C2N2S3 (Pnma, No. 62), at 6 gigapascals / r2SCAN+D3(BJ) (remark: doubtful) / electron band mass 0.66 m_e
Sc3Hf2TaIr6 (Cmmm, No. 65) / DFT (PBEsol) / K0 193 GPa
α-boron (R-3m, No. 166), under biaxial strain of +2.4% in the (11-20) plane / DFT-LDA / electron band mass 0.67 m_e [expt.: unstrained B (β-rhombohedral, R-3m): electron mass = 4.5 m_e]
BiCrF6 (R-3, No. 148) / DFT (PBEsol) / cell volume per atom 15 Å^3/atom
ScBiS3 (P-1, No. 2) / r2SCAN meta-GGA / electron band mass 1.33 m_e
Sn3S5Te (P3m1) / HSE06+D3(BJ) / calculated E_gap 0.0 eV
FeMg5Cd (Ama2, No. 40) / SevenNet-l3i5 (machine-learned potential) (remark: not the ground state) / cell volume per atom 20 Å^3/atom
BaVO2H (P4/mmm, No. 123) / DFT (PBEsol) / polycrystalline shear wave velocity 3.705 km/s / Debye temperature ΘD from the average sound velocity 532.6 K